DFT results

RuNiGe in P63/mmc by PET-OMat-S (machine-learned potential) → heat of formation -0.07 eV per atom
ordered PbZr0.5Ti0.5O3 in #107 by PW91 (remark: doubtful: it includes the strain energy of another functional's geometry) → heat of formation -2.40 eV per atom
NbTi3Al4 in P4/mmm by SCAN (remark: doubtful: it includes the strain energy of another functional's geometry) → heat of formation -0.44 eV per atom
Ba4La2Ni6O13 in #69 by PBE+U → heat of formation -2.23 eV per atom
AgSbS2 (silver antimony sulfide) in #160 by PBEsol → heat of formation -0.15 eV per atom; vs experiment: AgSbS2 (phase not stated): formation enthalpy -103 kJ/mol (298 K, EMF)
Cs2SnSe3 in #12 by PBEsol → heat of formation -0.92 eV per atom
Cd2MgZnSe4 in P2221 by PBE+D3 → heat of formation -0.78 eV per atom
Mg5Zn3Se8 in R3m by PBE+D3(BJ) (remark: doubtful: it includes the strain energy of another functional's geometry) → heat of formation -0.92 eV per atom
ordered Sc0.5Al0.5N in #166 by r²SCAN+D3(BJ)-ATM → heat of formation -1.79 eV per atom
ordered Si0.5Sn0.5 in #8 by LDA → heat of formation 0.13 eV per atom
Pb2HfTiO6 in P4mm by r²SCAN+rVV10 (remark: doubtful: it includes the strain energy of another functional's geometry) → heat of formation -2.80 eV per atom
Rb2AgAsO4 in #11 by PBEsol → heat of formation -1.37 eV per atom
Rb2CdHfSe4 in #187 by PBE → heat of formation -0.80 eV per atom
TaSn2Se6 in P-3m1 by rev-vdW-DF2 (remark: doubtful: it includes the strain energy of another functional's geometry) → heat of formation -0.44 eV per atom
HfZrN2 in P4/mmm by PBEsol → heat of formation -1.97 eV per atom
GeTaCSn in #156 by rev-vdW-DF2 → heat of formation 0.59 eV per atom